O interstitial in amorphous Ga-Zn-O (Ga:Zn = 1:2), site with a peroxide configuration at q = 0, O–Ga = 1.89 Å and O–Zn = 1.98 Å on one O, O–Zn = 1.96 and 1.98 Å on the other by DD-PBE0 (remark: a learned potential made the glass; not checked against measurements, and a related check on crystals missed; a single hole may be bound too weakly; one site in one model) -> effective U parameter (correlation energy) -0.34 eV
amorphous Si3N4 with 4.3 F and 4.3 NH per nm², reaction Mo(CO)6 → MoC6O6* (in which the surface's Si-N bond parts), 1.16 nm² cell by r²SCAN+rVV10 (remark: one patch of a glass that a learned potential made; the slab has a lower form) -> d_TS(O–Si) of the bond formed in the reaction 2.25 Å, d_TS(C–N) of the bond formed in the reaction 1.64 Å, d_TS(Si–N) of the bond cleaved in the reaction 1.90 Å, minimum possible magnitude of the transition state's imaginary frequency 270 cm^-1
RuCpEt(CO)2 adsorbed on amorphous SiO2 with 4.1 Si-CH3 per nm², coverage 0.69 per nm², intact by RPBE-D3//r²SCAN+rVV10 (remark: not checked against measurements; one small patch, and a learned potential made the glass) -> adsorbate binding energy E_b (more negative = stronger binding) -0.60 eV
WF6 adsorbed on fluorinated monoclinic HfO2(001), with 7.6 bridging F per nm², coverage 0.95 per nm², intact by r²SCAN+rVV10 (remark: not checked against measurements; one of several forms of this termination; the surface is metastable, as it has a lower form) -> adsorbate binding energy E_b (more negative = stronger binding) -1.55 eV